| Compound | Symmetry | Method | Result |
|---|---|---|---|
| LiSiBO4 | R3 | r2SCAN | density 2.82 g/cm³; energy above competing phases 28 meV/atom; cohesive energy 6.14 eV/atom |
| Ti2MnFeRuCu | P4mm | r2SCAN | density 7.58 g/cm³; cohesive energy 4.92 eV/atom; states at Fermi level 0.488 per eV per atom |